We ran r2SCAN+U+rVV10 on Mn2SrF6 in P-31m and found that its shear modulus μ is 23 GPa and its elastic modulus is 61 GPa.
When ZrZnCl6 in P-31c is calculated with r2SCAN+rVV10, the shear modulus μ is 10 GPa and the elastic modulus is 24 GPa.
When ScAg2Sn in P4/mmm is calculated with r²SCAN, the shear modulus μ is 35 GPa and the elastic modulus is 93 GPa.
We ran r²SCAN on Pd2Mg4Ac in P42/mnm and found that its shear modulus μ is 25 GPa and its elastic modulus is 66 GPa.
When LiZr3Te6 in P-3m1 is calculated with r²SCAN, the shear modulus μ is 19 GPa and the elastic modulus is 45 GPa.
We ran r2SCAN+rVV10 on CrLi4O5 in P-1 and found that its shear modulus μ is 64 GPa and its elastic modulus is 151 GPa.
We ran r2SCAN+rVV10 on Sn2Sr3Se7 in P21/c and found that its shear modulus μ is 14 GPa and its elastic modulus is 37 GPa.
We ran r2SCAN+rVV10 on C4H10ONBr in P21/c and found that its shear modulus μ is 7 GPa and its elastic modulus is 18 GPa.
We ran r2SCAN+rVV10 on Ga2Mg2Se5 in P-3m1 and found that its shear modulus μ is 23 GPa and its elastic modulus is 57 GPa.
When CrRh3 in Pm-3m is calculated with r²SCAN, the shear modulus μ is 143 GPa and the elastic modulus is 359 GPa.
We ran r²SCAN on CuZr2As in P21/m and found that its shear modulus μ is 82 GPa and its elastic modulus is 205 GPa.
When FeAsS in P21/c is calculated with r2SCAN+rVV10, the shear modulus μ is 133 GPa and the elastic modulus is 312 GPa.
We ran r²SCAN on YCoBN in P4/nmm and found that its shear modulus μ is 119 GPa and its elastic modulus is 300 GPa.
We ran r²SCAN on Nb5Sr5O17 in Pnnm and found that its shear modulus μ is 66 GPa and its elastic modulus is 167 GPa.
We ran r2SCAN+rVV10 on NaBa2Ta3O9 in P-3m1 and found that its shear modulus μ is 110 GPa and its elastic modulus is 281 GPa.
We ran r²SCAN on Ga5Au3Na2 in Cmc21 and found that its shear modulus μ is 15 GPa and its elastic modulus is 43 GPa.
When Cu2Sr5N4 in P4/ncc is calculated with r²SCAN, the shear modulus μ is 27 GPa and the elastic modulus is 70 GPa.
When Ti6HgBi in Pm-3 is calculated with r²SCAN, the shear modulus μ is 57 GPa and the elastic modulus is 145 GPa.
When Ba3P6O6N8 in P-3 is calculated with r²SCAN, the shear modulus μ is 58 GPa and the elastic modulus is 146 GPa.
We ran r²SCAN on ZnCd2Te3 in Cc and found that its shear modulus μ is 17 GPa and its elastic modulus is 45 GPa.
When Ti16C8BiAs7 in P-6m2 is calculated with r²SCAN, the shear modulus μ is 79 GPa and the elastic modulus is 207 GPa.
When Tl3Y10Sb3 in P-62m is calculated with r2SCAN+rVV10, the shear modulus μ is 46 GPa and the elastic modulus is 112 GPa.
We ran r2SCAN+rVV10 on SrLi2I4 in C2/m and found that its shear modulus μ is 5 GPa and its elastic modulus is 13 GPa.
We ran r2SCAN+rVV10 on Ag4TeSe2 in P1 and found that its shear modulus μ is 12 GPa and its elastic modulus is 33 GPa.